compound	symmetry	system	method	remark	energy of substitution [eV]
alpha-Ta	-	substitutional Na, 1 of 32 replaced	BEEF-vdW	-	3.60
MoP	P3m1	Al substituting for Mo, 1 in 18	r2SCAN+SOC	doubtful: it includes the strain energy of another functional's geometry	2.38
rhombohedral ordered Sn₀.₅Ge₁.₅SiN₄	R3̄m	B at the Si position, 1 of 4 replaced	DFT (r2SCAN)	-	3.53
Ta3NbW8	P3m1	Zr substituting for Ta (next to 3 Nb and 5 W), 1 in 12	DFT (PBEsol)	-	0.60
La2Pd2O5	P42/m	Au substituting for Pd, 1 in 8	DFT (LDA)	doubtful: it includes the strain energy of another functional's geometry	1.68
Cu7Si	Fm-3m	Ge substituting for Si, 1 in 4	r2SCAN+SOC	doubtful: it includes the strain energy of another functional's geometry	0.38
tetragonal RhPd₂	I4/mmm	Ru at the Rh position, 1 of 9 replaced	DFT (r2SCAN)	-	0.24
monoclinic CaY₂HfP₄	P2/m	Nb at the Hf position, 1 of 4 replaced	hybrid DFT (HSE06)	-	1.79